formula & space group & system & theory & remark & p-orbital spin population in the atom's PAW sphere [electrons] \\
\hline
alpha-aluminum oxide & - & interstitial Cu atom (Cuᵢ), charge 0, spin 1/2, about C1 symmetry, nucleus: O with 4 Al at 1.89 to 2.03 Å and 1 Cu at 2.33 Å, 3.7 Å from the atom with the most spin & HSE06 & this charge is never the stable one & 0.006 \\
beta-gallium(III) oxide & - & O vacancy (V_O), charge +1, spin 1/2, on the O site with 3 Ga at a mean 1.91 Å, about Cs symmetry, nucleus: O with 3 Ga at 1.85 to 1.90 Å, 3.47 Å from the atom with the most spin, mean of 2 alike & HSE06 & this charge is never the stable one & 0.009 \\
monoclinic ZrO2 & P21/c & N on O's site, charge +2, spin 1/2, on the O site with 3 Zr at a mean 2.09 Å, about C1 symmetry, nucleus: O with 3 Zr at 2.06 to 2.13 Å, 2.72 Å from the atom with the most spin & HSE06 & - & 0.021 \\
β-silicon nitride & - & N vacancy neighboring O incorporated on the N sublattice (V_N–O_N), charge -1, spin 1/2, on the N site with 3 Si at a mean 1.73 Å and the N site with 3 Si at a mean 1.74 Å, about Cs symmetry, nucleus: N with 3 Si at 1.72 to 1.74 Å, 3.77 Å from the atom with the most spin, mean of 2 alike & HSE06 & - & 0.006 \\
monoclinic hafnia & - & Hf vacancy (V_Hf), charge -3, spin 1/2, about C1 symmetry, nucleus: O with 2 Hf at 2.05 to 2.09 Å and 1 O at 2.20 Å, with the most spin & HSE06 & this charge is never the stable one & 0.651 \\
bixbyite indium(III) oxide & - & Ru incorporated on the In sublattice (Ru_In), charge +2, spin 3/2, on the In site with 6 O at a mean 2.18 Å, about S6 symmetry, nucleus: O with 4 In at 2.10 to 2.26 Å, 4.04 Å from the atom with the most spin, mean of 6 alike & HSE06 & - & 0.017 \\
α-quartz SiO2 & P3221 & Sn on Si's site, charge -1, spin 1/2, about C1 symmetry, nucleus: O with 1 Si at 1.57 Å and 1 Sn at 1.99 Å, 1.99 Å from the atom with the most spin & HSE06 & a lower, rearranged state exists & 0.012 \\
MgO & Fm-3m & interstitial H next to interstitial H, charge +1, spin 1/2, about D2h symmetry, nucleus: O with 6 Mg at 2.09 to 2.11 Å, 2.75 Å from the atom with the most spin, mean of 2 alike & HSE06 & this charge is never the stable one & 0.007 \\
HZO & Pc, #7 & La incorporated on the Hf sublattice (La_Hf), polar orthorhombic phase, Hf and Zr in alternate (001) planes, charge +2, spin 3/2, about C1 symmetry, nucleus: O with 2 Zr at 2.09 to 2.34 Å, 1 Hf at 2.20 Å and 1 O at 2.25 Å, 2.78 Å from the atom with the most spin & HSE06 & a lower, rearranged state exists; the defect's images may have set the spin's place & 0.440 \\
InGaZnO4 & P2/m & interstitial Ga, Ga and Zn ordered in rows, charge +2, spin 1/2, about Cs symmetry, nucleus: O with 1 Ga at 2.00 Å and 3 In at 2.12 to 2.21 Å, 2.12 Å from the atom with the most spin & HSE06 & this charge is never the stable one & 0.049 \\
disilicon dinitride oxide & Cmc2₁, #36 & interstitial H atom (Hᵢ), charge 0, spin 1/2, about Cs symmetry, nucleus: O with 2 Si at 1.62 Å, 2.34 Å from the atom with the most spin & HSE06 & this charge is never the stable one & 0.023 \\
rutile titanium dioxide & P4₂/mnm, #136 & Ti vacancy (V_Ti), charge 0, spin 1, about C1 symmetry, nucleus: O with 3 Ti at 1.93 to 2.05 Å, 2.65 Å from the atom with the most spin & HSE06 & the state is in doubt & 0.016 \\